Computed values

[PBEsol on r²SCAN+rVV10 geometries] rutile TiO2 with 2 Sc for Ti and 2 Sb for Ti in 8 formula units, lowest arrangement found, stress-free, space group C2/m, the ideal rutile cell's axes a ≤ b (remark: not checked against measurements): mean Ti Born charge Z* parallel to a = 5.87 e, mean Born effective charge Z*bb of Ti = 5.87 e, average c-axis Born charge of titanium = 6.55 e, mean Sc Born charge Z* parallel to a = 3.93 e, mean Born effective charge Z*bb of Sc = 3.93 e, average c-axis Born charge of scandium = 5.15 e
[r²SCAN+rVV10//rev-vdW-DF2] the reaction CH2N* → HCN* + H* on Mo/Si-terminated tetragonal MoSi2(110) (remark: not checked against measurements): reaction energy at infinite separation of the adsorbed species = 0.33 eV
[scalar-relativistic MP2] isolated neutral Al–Ti diatomic system, collision: head-on, energy: CM frame, electronic state: lowest found (remark: not checked against measurements): closest-approach distance at 3000 eV = 0.2737 Å
[transition-state theory on r²SCAN+rVV10] β-Si3N4(0001) with 6.0 NH2 and 6.0 NH per nm², reaction N-H* + SiH2I2 → N-SiH2I* + HI (first ligand exchange), 1.50 nm² cell (remark: this method missed its lab check on barriers; the products lie above the transition state): lg(r/s⁻¹) per free surface site, gas → TS, 1 Torr, 100 °C = 4.0, lg(r/s⁻¹) per free surface site, gas → TS, 1 Torr, 200 °C = 3.0, lg(r/s⁻¹) per free surface site, gas → TS, 1 Torr, 300 °C = 2.4, lg(r/s⁻¹) per free surface site, gas → TS, 1 Torr, 400 °C = 1.9, log10(k/s⁻¹) from the adsorbed state at 100 °C = 9.6, log10(k/s⁻¹) from the adsorbed state at 200 °C = 10.2
[r²SCAN+rVV10] one adsorbed Ru atom on an Rh(100) substrate (remark: this method missed its lab check on barriers; the program warned about an electronic state; functionals disagree on its spin): surface migration energy by the hopping mechanism, easiest direction = 1.009 eV, barrier for replacement of a surface-layer atom by the adatom (exchange process) = 1.083 eV
[r²SCAN with HSE06 band edges] β-SiC, manganese in an interstitial position (remark: a lower state may be missing; a further charge may be stable): maximum stable charge state, q_max = 2 e, lowest stable charge state = 0.00 e
[ωB97M-V//PBE0-D3(BJ)] the gas-phase reaction SiH3(NHtBu) → SiH2 + tBuNH2 (remark: not checked against measurements): Δ‡H at 298 K (one step) = 286.4 kJ/mol, ΔG‡ (298 K, 1 bar), one step = 287 kJ/mol, ΔG‡ (500 K, 1 bar), one step = 288 kJ/mol, ΔG‡ (700 K, 1 bar), one step = 288 kJ/mol
[r²SCAN+rVV10] originally adsorbate-free diamond(100) with rows of non-buckled dimers in 2×1 order, with 4.0 H nm⁻² added by adsorption, reaction H(g) → H(surface), lateral cell area of 1.01 nm² (remark: this method missed its lab check on metals; r2SCAN+rVV10's magnetism here may be an artefact): mean energy change of the reaction on going from zero to this coverage = -4.41 eV